DFT results

r2SCAN meta-GGA run on NiSnF6 [R-3, No. 148], In_Sn, site fraction 1/4 finished: total magnetization of the cell = 9 Bohr magnetons, largest local magnetic moment (spin contribution) = 1.941 Bohr magnetons
rVV10 run on TaPt2S2Se4 [Cm, No. 8], V_Pt[0] (next to 1 S and 5 Se), 27-atom supercell finished: near-Fermi-level density of states (DOS, window half-width ≈ 0.4 eV) = 0.333 states/eV per atom
N12 run on Nb4VGe3 [I4/mcm, No. 140] (remark: doubtful: it includes the strain energy of another functional's geometry) finished: ΔH_f = -0.65 eV atom⁻¹
SevenNet-0 (machine-learned potential) run on (101)-oriented W2B surface [I4/mcm, No. 140], 3.6-Å-thick slab finished: specific surface energy = 3.46 J m⁻²
DFT (PBEsol) run on TaNbW2 [P4/mmm] finished: compression modulus = 258 GPa
DFT (PBEsol) run on Pd4Ag [R-3m, No. 166] finished: near-Fermi-level density of states (DOS, window half-width ≈ 0.4 eV) = 1.406 states/eV per atom
r2SCAN meta-GGA run on SnGe3 [P3m1, No. 156], Sn_Ge[0] (site 2 of 6), 32-atom supercell finished: near-Fermi-level density of states (DOS, window half-width ≈ 0.4 eV) = 0.156 states/eV per atom
r2SCAN meta-GGA run on Ag3CuF8 [R-3m, No. 166], Cu_Ag[0], 24-atom supercell finished: theoretical energy gap between occupied and unoccupied states = 0.000 eV